Calculated properties

According to r2SCAN meta-GGA, a Ga atom (bonded to 6 O; 2.42 Å from the defect) at interstitial H (charge +1; as a hydroxyl; nearest metals In at 2.3 Å, Ga at 2.4 Å, In at 2.5 Å, Ga at 2.6 Å and Ga at 2.9 Å) in amorphous InGaZnO4 (remark: not checked against measurements; a learned potential made the glass; without the cell's charged background, about 0.2 eV higher per unit of positive charge; with the core hole its sign may differ) has an initial-state Ga 1s binding-energy shift (relative to its element's mean in the defect-free film) of -0.23 eV and an initial-state Ga 1s binding-energy shift (relative to the same atom without the defect) of 0.22 eV.